Simulation summary

We ran r²SCAN on RbNiO6I (P312) (at 3 GPa) and found that its theoretical min. direct gap is 1.724 eV.
When InIrF6 (R-3) is calculated with HSE06, the electron effective mass m* is 1.18 m0.
When hexagonal Mn2Ge (P63/mmc, hexagonal) (spins antiparallel between neighbouring (11-20) planes) is calculated with optB88-vdW, the density of states within about 0.4 eV of the Fermi energy is 0.967 states/eV per atom, the maximum local spin moment is 2.521 Bohr magnetons and the E − E_FM (FM-initialized reference) is 0.21 meV per Mn atom.
When tetragonal Ag2CuSn2 (I4mm, tetragonal) is calculated with PBEsol, the density of states within about 0.2 eV of the Fermi energy is 0.329 states/eV per atom.
When cubic Ba2FePtO6 (Fm-3m, cubic) (-0.8% (110) biaxial strain) is calculated with r²SCAN, the total magnetic moment per atom is 0.60 Bohr magnetons per atom.
When tetragonal BaLa2O2 (I4/mmm, tetragonal) (+1% (110) biaxial strain) is calculated with PBEsol, the density of states within about 0.2 eV of the Fermi energy is 1.081 states/eV per atom, the E_strained − E_unstrained is 0.898 meV per atom and the ⟨σ_∥⟩ (tension positive) is 0.567 GPa.
We ran r²SCAN on orthorhombic Pd5Si3 (Cmmm, orthorhombic) and found that its density of states within about 0.2 eV of the Fermi energy is 0.372 states/eV per atom.
When tetragonal Zr6Co4AgAu (I4/mmm, tetragonal) (+0.5% [001] uniaxial strain) is calculated with r²SCAN, the average volume per atom is 17.2 Å^3/atom.
We ran MVS on PtCo3Al4 (P4/mmm) and found that its theoretical band gap is 0.00 eV.
When trigonal NaLi2LuP2 (P-3m1, trigonal) is calculated with PBEsol, the softest optical mode frequency at q = 0 (negative if unstable) is 121.7 cm-1, the direction-averaged optical dielectric constant is 10.97 and the orientationally averaged refractive index in the long-wavelength limit is 3.311.
We ran HSE12s on rhombohedral Y6WO12 (R-3, rhombohedral) (+1% [0001] uniaxial strain) and found that its theoretical band gap is 4.81 eV.
When tetragonal TiVMoGa4 (I-4m2, tetragonal) is calculated with MS0, the density of states within about 0.2 eV of the Fermi energy is 0.577 states/eV per atom.
When tetragonal Pd2Cu3 (I4/mmm, tetragonal) is calculated with PET-MAD-S 1.6 (machine-learned potential), the ΔH_f is -0.11 eV per atom.
We ran SOGGA11 on orthorhombic ordered Hg0.75Zn0.25Se (Amm2, orthorhombic) and found that its average volume per atom is 30.4 Å^3/atom.
When brookite titanium(IV) oxide (+3.6% shear deformation between [001] and [100]) is calculated with HSE06, the theoretical band gap is 3.80 eV. In the lab, unstrained TiO2 (brookite, Pbca) shows a band gap of 3.2 eV.
When orthorhombic C2Br3N (Cmc21, orthorhombic) (under 3 GPa pressure) is calculated with HSE06+D3, the average volume per atom is 20.6 Å^3/atom.
When orthorhombic Fe4Pt3Pd (Pmmm, orthorhombic) is calculated with PBEsol+DMFT, the maximum dynamically screened moment of a d shell in the paramagnetic state is 2.729 Bohr magnetons and the largest instantaneous d-electron local moment is 2.905 Bohr magnetons.
When Zn2Al (C2/c) is calculated with PET-OMAD-S (machine-learned potential), the average volume per atom is 15.2 Å^3/atom.
When tetragonal CePt2Al2 (P4/nmm, tetragonal) is calculated with SevenNet-0 (machine-learned potential), the softest optical mode frequency at q = 0 (negative if unstable) is 25.66 cm-1.
We ran WC on SrP (Fm-3m) and found that its density of states within about 0.2 eV of the Fermi energy is 1.423 states/eV per atom, its mean carrier speed at the Fermi energy is 3.508 10⁵ m/s and its energy relative to the C2/m phase is 198.7 meV per atom.
We ran r²SCAN on rhombohedral Fe3Ni5 (R-3m, rhombohedral) (under 7.5 GPa pressure) and found that its total magnetic moment per atom is 1.48 Bohr magnetons per atom.
When orthorhombic Zn2OS (Pmmn, orthorhombic) is calculated with CHGNet 0.3.0 (machine-learned potential), the softest optical mode frequency at q = 0 (negative if unstable) is -140.0 cm-1.
We ran DD-r2SCANH on cubic LiBa4Bi3O12 (Im-3m, cubic) (keeping the LiBa4Ta3O12 lattice) and found that its absorption edge at α = 10 μm⁻¹ is 4.202 eV, its power reflection coefficient at 589 nm is 12.87 %, its n at 589 nm is 2.119, its extinction coefficient at 589 nm is 0.000, its n at 193 nm is 2.132 and its extinction coefficient at 193 nm is 0.457.
We ran r²SCAN on orthorhombic NiCuAl (Imma, orthorhombic) and found that its density of states within about 0.2 eV of the Fermi energy is 0.476 states/eV per atom.
We ran r2SCAN+rVV10 on monoclinic FeGeO2 (Cm, monoclinic) and found that its ρ is 5.534 g/cm^3, its average nearest-neighbour interatomic distance is 1.900 Å, its lattice parameter along the a axis is 14.63 Å, its b lattice parameter is 2.896 Å, its c is 4.548 Å and its ∠(a, c) of the conventional cell is 90.00 °.
We ran r²SCAN on cubic Ti2Ni6B (Fm-3m, cubic) and found that its ρ is 7.605 g/cm^3, its average nearest-neighbour interatomic distance is 2.089 Å, its lattice parameter along the a axis is 7.372 Å and its average first-shell bond length around the Ni site is 1.940 Å.
We ran PBEsol+SOC on Sr2IrAl2 (C2/m) and found that its density of states within about 0.2 eV of the Fermi energy is 0.647 states/eV per atom.
When Cu2MnGeS4 (I-42m) is calculated with PBEsol, the theoretical band gap is 0.00 eV. As measured, Cu2MnGeS4 (Pmn21) has a band gap of 2.21 eV.
When orthorhombic CaAuGa (Pnma, orthorhombic) is calculated with MS-PBEl (remark: doubtful: it includes the strain energy of another functional's geometry), the ΔH_f is -0.76 eV per atom.
When CuSi (P63/mmc) is calculated with LDA (remark: doubtful), the density of states within about 0.2 eV of the Fermi energy is 0.374 states/eV per atom.
When orthorhombic VMnCoPd (Pmmm, orthorhombic) is calculated with PBEsol (remark: doubtful), the total magnetic moment per atom is 0.47 Bohr magnetons per atom.
When tetragonal CuIn5S4Se4 (P-42m, tetragonal) is calculated with SevenNet-0 (machine-learned potential), the elastic stiffness constant C44 is 18.45 GPa, the ν_VRH is 0.294, the aggregate compressional wave velocity V_P is 3.236 km s⁻¹, the transverse elastic wave velocity in the polycrystal is 1.749 km s⁻¹ and the Debye characteristic temperature from elastic data is 192.8 K.